With DFT-PBEsol, we obtain for La₄C₄SO₃ in Cm an ε_∞ (isotropic average) of 5.189 and a static refractive index n(0) averaged over directions of 2.278. Calculations on BiSbOS₂ in Ima2 (lattice parameters set to YBiOS₂ values) with DFT-PBEsol (remark: doubtful) yield an ε_∞ (isotropic average) of 17.23 and a static refractive index n(0) averaged over directions of 4.150. Calculations on BaCaO4 in C2/m with DFT-PBEsol yield an ε_∞ (isotropic average) of 3.704 and a static refractive index n(0) averaged over directions of 1.925. With DFT-r2SCAN, we obtain for Al5Ga3O12 in P1 an ε_∞ (isotropic average) of 3.566 and a static refractive index n(0) averaged over directions of 1.888. Calculations on NaLi₃ZrSe₄ in P4̄3m with HLE16 yield an ε_∞ (isotropic average) of 3.154, a static refractive index n(0) averaged over directions of 1.776 and a refractive index difference n_e − n_o of 0.000. With DFT (LDA), we obtain for RbKCaPbO₄ in P2/m (remark: doubtful) an ε_∞ (isotropic average) of 4.314 and a static refractive index n(0) averaged over directions of 2.077. With DFT-r2SCAN, we obtain for RbKCaSnO₄ in P2/m an ε_∞ (isotropic average) of 3.410 and a static refractive index n(0) averaged over directions of 1.847. Calculations on La₂YCu₃O₆ in C2/m with DFT-PBEsol yield an ε_∞ (isotropic average) of 5.012 and a static refractive index n(0) averaged over directions of 2.239. With DFT-PBEsol, we obtain for BaAu₂SiS₃Se in P1 (remark: doubtful) an ε_∞ (isotropic average) of 7.253 and a static refractive index n(0) averaged over directions of 2.693. Calculations on Au2GeSiS4 in Fmm2 with DFT-r2SCAN (remark: doubtful) yield an ε_∞ (isotropic average) of 9.505 and a static refractive index n(0) averaged over directions of 3.083. Calculations on CsRbOsO₄ in I4̄ with DFT (LDA) yield an ε_∞ (isotropic average) of 2.518 and a static refractive index n(0) averaged over directions of 1.587. Calculations on Li2MgBr3Cl in Amm2 with BLYP yield an ε_∞ (isotropic average) of 3.143 and a static refractive index n(0) averaged over directions of 1.773.